Computed values

We ran GLLB-SC on LiAlO2 (lithium aluminate) (R-3m) (keeping the LiRhO2 lattice) and found that its computed lowest direct bandgap is 7.566 eV.
We ran GGA-PBE on Rb4BrF3 (Pm-3m) and found that its Hill-averaged shear modulus GH is 9.81 GPa, its Hill-averaged Young's modulus is 24.90 GPa, its ν (Hill average) is 0.269, its polycrystalline longitudinal sound velocity is 3.079 km/s, its polycrystalline shear wave velocity is 1.731 km/s and its elastic Debye temperature θD is 183.9 K.
We ran r²SCAN on LiBa (Pm-3m) and found that its density of states within about 0.2 eV of the Fermi energy is 1.273 states/eV per atom, its ⟨vF⟩ is 4.179 10⁵ m/s, its polarization-averaged intraband plasma energy is 3.957 eV and its product of resistivity and electron mean free path, averaged over directions is 13.83 10⁻¹⁶ Ω m².
We ran GGA-PBEsol on Al2GaAsP2 (P3m1) and found that its isotropically averaged refractive index n(λ → ∞) is 3.095.
When ordered LiBr0.5Cl0.5 (P4/mmm) is calculated with GGA-PBEsol, the bulk modulus K is 32 GPa.
When NbTiH4 (P4/mmm) is calculated with GGA-PBEsol, the density of states within about 0.4 eV of the Fermi energy is 0.382 states/eV per atom, the Hill-averaged shear modulus GH is 56.90 GPa, the Hill-averaged Young's modulus is 153.6 GPa, the highest phonon frequency at q = 0 for the cell used in the calculation is 1398 1/cm, the energy relative to the composition-weighted average of TiH2 and NbH2 in their Fm-3m forms is -1.096 meV per atom and the ν (Hill average) is 0.350.
We ran GGA-PBEsol on C15 Mo2Zr (-2.4% isotropic strain within the (001) plane) and found that its electrical resistivity at 300 K is 12.7 μΩ cm.
We ran RPBE on anti-CdI2-type silver subfluoride (+2% axial strain along [1-100] at fixed cross-section) and found that its density of states within about 0.2 eV of the Fermi energy is 0.134 states/eV per atom, its polarization-averaged intraband plasma energy is 4.359 eV, its product of resistivity and electron mean free path, averaged over directions is 25.35 10⁻¹⁶ Ω m², its E(ε) − E(0) is 1.369 meV per atom and its tension-positive uniaxial stress is 1.357 GPa.